| Formula | Space group | Case | Method | Remark | Result |
|---|---|---|---|---|---|
| HCO adsorbed on Rh(111) with a precoverage of 3.0 PF3 nm⁻² | - | periodic surface cell of 1.01 square nanometres | rev-vdW-DF2 | this method missed its lab check on clean surfaces; an adsorbed state may be short-lived | change in adsorption energy relative to the clean surface (positive = weaker binding) -0.02 eV |
| α-NbO2 | I4_1/a | interstitial chlorine (Cl(i)) | HSE | this charge state isn't settled | nearest-neighbour Cl–O distance, charge state +1 2.37 Å; nearest-neighbour Cl–O distance, charge state -1 2.36 Å |
| the aqueous oxidation of the Si-P bond of Si(OH)3-PH2 (a cluster model of phosphorus-doped silicon) by HO2⁻ | - | 3 further explicit waters, etchant at 1 mol/L, multistep oxidation | PBE0-D3(BJ)/SMD//B3LYP-D4 | this method missed its lab check | relative Gibbs energy of the post-reaction complex (25 °C, separated reactants as zero) -414.2 kJ mol⁻¹ |
| SnSSe/ZrS2 heterobilayer (top/bottom) in AbC/BaC stacking, upper layer S-Sn-Se bottom to top | - | sites labeled bottom to top, uppercase for anions and lowercase for cations, strained to the same lattice parameter | optB86b-vdW | not checked against measurements; sensitive to the choice of valence shells | stacking energy with respect to AbC AcB 10.33 meV per unit cell; spacing of the atomic planes bounding the van der Waals gap 2.999 Å |